Simulation summary

## reactant complex (RC) for the addition reaction WOF4 + BH3 → WH(BH2O)F4 in the gas phase, singlet spin state
ωB97X-D3(BJ) (ωB97X-V for some structures) results
ΔS with respect to the free reactants at 298 K and 1 bar: -142.0 J/(mol K)

## NH2/NH-terminated β-Si3N4(0001) with 6.0 NH2 nm⁻² and 6.0 NH nm⁻², surface N atom (bonded to 2 H and Si, and to In of the adsorbate; donating an H bond to N; level with the adsorbate-free surface's top heavy atom) beside the adsorbed product of the step N-H* + InMe3 → N-InMe2* + CH4, 0.67 nm⁻² coverage
r2SCAN on r2SCAN+rVV10 geometries results
remark: the product may have lower forms
Q_Bader of N (ground state): -1.59 e
Q_Bader of N (final state, incl. core-hole charge): -1.43 e

## amorphous In-Ga-Zn-O (In:Ga:Zn = 3:1:1), In atom (bonded to 5 O; to 6 O without the defect; 3.01 Å from the defect) at an O vacancy holding one H (charge +1; as H on metal; the missing O was bonded to 1 In and 3 Zn; nearest metals Zn at 2.0 Å, Zn at 2.1 Å, Zn at 2.4 Å, In at 2.5 Å and In at 3.0 Å)
r2SCAN results
remark: not checked against measurements; a learned potential made the glass; without the cell's charged background, about 0.2 eV higher per unit of positive charge; with the core hole its sign may differ
initial-state chemical shift of the In 1s binding energy from its mean in the defect-free film: 0.20 eV
initial-state chemical shift of the In 1s XPS binding energy from the same atom's defect-free value: -0.10 eV

## one Ti adatom on strained Cu(111) (ε_xx = ε_yy = +1.5%)
PBEsol results
remark: not checked against measurements
hopping barrier along the easiest diffusion direction: 0.021 eV

## monoclinic HfO2, defect pair of W incorporated on the Hf sublattice and Si incorporated on the Hf sublattice, charge +2, C1 symmetry, local vibrational mode: the 2nd highest of 2, mainly a stretch of O-Si
HSE06 at r2SCAN's lattice results
remark: its lab check passed, but had no case like this
harmonic wavenumber ν̃: 877 1/cm

## Rh5 adsorbed on CH3-terminated α-cristobalite SiO2(101) (4.9 Si-CH3/nm²), most stable isomer not lying flat on the surface
r2SCAN+rVV10 results
d_min(Rh-Rh) in the cluster: 2.37 angstrom
nearest-neighbour distance to surface H: 1.87 angstrom
net atomic charge summed over the cluster, Bader method: 0.07 e
Σm_Hirshfeld over the cluster atoms (spin only): 5.0 μ_B
energy to detach the cluster from the support with its shape held frozen (positive if bound): 1.80 eV

## gas-phase reaction MoMeF5 → MoF5 + Me
a collision-limit estimate on CCSD(T)//PBE0-D3(BJ) results
remark: not checked against measurements
maximum possible log10 k∞ at 200 °C, k∞ in s⁻¹: 6.9
maximum possible log10 k∞ at 300 °C, k∞ in s⁻¹: 9.0
maximum possible log10 k∞ at 400 °C, k∞ in s⁻¹: 10.4

## the aqueous equilibrium [Fe(H2O)6]³⁺ + C6H5O7³⁻ ⇌ [Fe(C6H5O7)(H2O)3] + 3 H2O, ligand, in any protonation state: citrate
ωB97M-V/SMD//B3LYP-D4 with no outer waters results
remark: this method missed its lab check; the method's mean absolute error on like measurements is 8.1 log units
log10 of the association constant at 25 °C: 39.6
standard Gibbs energy of reaction (Δ_rG°) at 25 °C: -225.9 kJ mol⁻¹

## CCH2CH2C + O → CCH2CHC + OH reaction with all species adsorbed on Ir(211)
r2SCAN+rVV10//rev-vdW-DF2 results
remark: not checked against measurements
reaction energy for separately adsorbed reactants and products: 0.17 eV

## α-Al2O3 (R-3c, no. 167), defect pair of the O vacancy and C incorporated on the Al sublattice, charge +3, C1 symmetry, local vibrational mode: the highest of 3
r2SCAN results
remark: its lab check passed, but had no case like this
change in harmonic wavenumber when the defect's carbon-12 atom is replaced by carbon-13: -42.9 1/cm
harmonic isotopic shift on replacing ¹⁶O with ¹⁸O at a site 1.29 Å from the defect's C: -11.8 1/cm

## 4H-SiC, W at an interstitial site, 4H polytype, charge +3, spin 1/2, about Cs symmetry, nucleus: C with 4 Si at 1.77 to 1.90 Å, 4.09 Å from the atom with the most spin, mean of 2 alike
HSE06 results
smallest-magnitude principal value of the ¹³C hyperfine tensor: 7.36 MHz
middle principal component of the carbon-13 HFC tensor (ordered by magnitude): 7.38 MHz
principal ¹³C hyperfine coupling constant of largest magnitude: 12.4 MHz
core polarisation term of the ¹³C isotropic HFCC: -1.47 MHz

## the gas-phase protolysis Mo(CH2CHCH2)Cp(CO)2 + HCOOH → Mo(HCOO)Cp(CO)2 + CH3CHCH2
ωB97X-D3(BJ) results
bond length r(Mo–C) (reactant 1, reacting bond): 2.20 angstrom
Mayer's bond order for the reacting molybdenum-carbon bond in the first-listed reactant: 1.98
Mo partial charge in the first reactant (Hirshfeld scheme): 0.38 e
H–O interatomic distance for the bond undergoing reaction in the second reactant: 0.97 angstrom
Mayer bond order of the reacting H-O bond in the second reactant: 0.95

## Ge–O bond breaking by HCl(aq) in the oxide of SiGe modeled as a GeF3-OSiH3 cluster, 1 M pre-complexed etchant, +3 explicit H2O, associative route, alternative to the lowest route found
r2SCAN-D4/SMD//B3LYP-D4 results
remark: this method missed its lab check; rough, as a constrained structure stands in for a saddle
effective activation Gibbs energy at 25 °C (maximum rise above the lowest preceding minimum, reactants included): 37.4 kJ mol⁻¹

## bare AlN (10-10) substrate, C atom (bonded to H, 2 C and Mg; one of 4 alike) of intact adsorbed MgCp2, 1.08 nm⁻² coverage
r2SCAN ΔSCF on r2SCAN+rVV10 geometries results
remark: its lab check passed, but had no case like this; partly dissociated, with a bond stretched by over 18%
E_B(C 1s) (adsorbate-free surface E_vac = 0, calibrated to one experimental line): 289.86 eV

## aqueous conversion of [TaF2(OH)4]⁻ (octahedral, singlet) to [TaOF2(OH)2]⁻ (square pyramidal, singlet), equation balanced using liquid H2O
PBE0-D3(BJ)/SMD//B3LYP-D4 with no outer waters results
remark: not checked against measurements
standard Gibbs free energy change at 25 °C: 0.4 kJ mol⁻¹

## electron-induced loss of a singly charged hydrogen cation from gas-phase HfH2F leaving neutral HfHF and 2 free electrons
r2SCAN-D4//ωB97X-D3(BJ) results
remark: not checked against measurements; a structure keeps a stray imaginary mode
reaction threshold energy from thermochemistry at 0 K: 16.86 eV